tetragonal BeCdSn$_2$P$_4$ (I$\bar{4}$) / DFT-r2SCAN / clamped-ion dielectric permittivity ε(∞) 10.3 / ionic part of the relative permittivity 2.38 / optical index n 3.22 / n$_{max}$ − n$_{min}$ 0.009 / reflectance in the transparent region below the gap 0.276 / α$_{el}$ 32.6 Å³ per formula unit
CsAuF6 (R-3) / DFT-r2SCAN / clamped-ion dielectric permittivity ε(∞) 2.44 / ionic part of the relative permittivity 1.98 / optical index n 1.56 / n$_{max}$ − n$_{min}$ 0.015 / reflectance in the transparent region below the gap 0.048 / α$_{el}$ 11.0 Å³ per formula unit
trigonal RbAl(SeO$_4$)$_2$ (P$\bar{3}$m1) / DFT-HSE06 / clamped-ion dielectric permittivity ε(∞) 2.42 / optical index n 1.56 / n$_{max}$ − n$_{min}$ 0.034 / reflectance in the transparent region below the gap 0.047 / α$_{el}$ 14.7 Å³ per formula unit
tetragonal MgGa$_2$Te$_4$ (I$\bar{4}$) / DFT-HSE06 / clamped-ion dielectric permittivity ε(∞) 7.44 / optical index n 2.73 / n$_{max}$ − n$_{min}$ 0.065 / reflectance in the transparent region below the gap 0.215 / α$_{el}$ 36.4 Å³ per formula unit
trigonal Bi$_4$GeTe$_6$S (P$\bar{3}$m1) / r²SCAN and r²SCAN+rVV10 / clamped-ion dielectric permittivity ε(∞) 24.3 / ionic part of the relative permittivity 141 / optical index n 4.93 / n$_{max}$ − n$_{min}$ 1.120 / reflectance in the transparent region below the gap 0.439 / α$_{el}$ 81.7 Å³ per formula unit
monoclinic SrZnIrO$_5$ (C2/c) / r²SCAN and HSE06 / clamped-ion dielectric permittivity ε(∞) 6.69 / ionic part of the relative permittivity 17.0 / optical index n 2.59 / n$_{max}$ − n$_{min}$ 0.307 / reflectance in the transparent region below the gap 0.196 / α$_{el}$ 16.3 Å³ per formula unit
monoclinic Gd$_4$B$_4$O$_{11}$F$_2$ (C2/c) / DFT-HSE06 / clamped-ion dielectric permittivity ε(∞) 3.44 / optical index n 1.86 / n$_{max}$ − n$_{min}$ 0.041 / reflectance in the transparent region below the gap 0.090 / α$_{el}$ 23.2 Å³ per formula unit
Zr2FePtSb2 (I-42d) / DFT-HSE06 / clamped-ion dielectric permittivity ε(∞) 16.4 / optical index n 4.05 / n$_{max}$ − n$_{min}$ 0.023 / reflectance in the transparent region below the gap 0.365 / α$_{el}$ 24.2 Å³ per formula unit
orthorhombic Sr$_2$Bi$_2$O$_5$ (Ima2) / DFT-r2SCAN (remark: has imaginary modes) / clamped-ion dielectric permittivity ε(∞) 4.85 / optical index n 2.20 / n$_{max}$ − n$_{min}$ 0.063 / reflectance in the transparent region below the gap 0.141 / α$_{el}$ 21.6 Å³ per formula unit / frequency of the highest polar LO mode 602 cm⁻¹
monoclinic CsVP$_2$S$_7$ (C2) / DFT-HSE06 / clamped-ion dielectric permittivity ε(∞) 4.47 / optical index n 2.11 / n$_{max}$ − n$_{min}$ 0.480 / reflectance in the transparent region below the gap 0.128 / α$_{el}$ 36.8 Å³ per formula unit
GeVO4 (I41md) / DFT-HSE06 / clamped-ion dielectric permittivity ε(∞) 5.57 / optical index n 2.36 / n$_{max}$ − n$_{min}$ 0.042 / reflectance in the transparent region below the gap 0.164 / α$_{el}$ 8.27 Å³ per formula unit
hexagonal LaHBr$_2$ (P6$_3$/mmc) / DFT-HSE06 / clamped-ion dielectric permittivity ε(∞) 3.97 / optical index n 1.99 / n$_{max}$ − n$_{min}$ 0.218 / reflectance in the transparent region below the gap 0.110 / α$_{el}$ 12.0 Å³ per formula unit